Calculated properties

a-SiO2 surface at a coverage of 4.1 F nm⁻², etch step (*O)3SiF + COF2(g) → (*O)2SiF2 + *OCOF (COF2 breaking the Si-O back bond), Si center, neighbors before reaction F (1.56 Å), O (1.61 Å), O (1.62 Å) and O (1.64 Å), scission of the 1.64 Å bond, 1.45 nm² cell | HSE06-D3(BJ)//r²SCAN+rVV10 with a CCSD(T) cluster correction (remark: not checked against measurements; one patch of a glass that a learned potential made; one site of one small amorphous model; the surface is metastable, as it has a lower form) | adsorption energy E_ads before reaction (negative = exothermic) -0.32 eV | ΔE_rxn from isolated reactants to product -1.65 eV
Ge(100)-(2×1) with H-Ge-Ge-H surface dimers, reaction Ge-H* + MgCp2 → Ge-C5H5* + MgH(C5H5) (ligand's swap with surface hydrogen), 1.28 nm² supercell | ωB97M-V//r²SCAN+rVV10 (remark: not checked against measurements) | E_ads before reaction (negative = bound) -0.62 eV | energy of reaction between isolated reactants and isolated products 1.21 eV | energy of reaction from isolated reactants to isolated products, at the best site identified 1.11 eV | reaction energy from separated reactants to adsorbed products, before desorption 0.68 eV | desorption energy E_des (gaseous product) 0.52 eV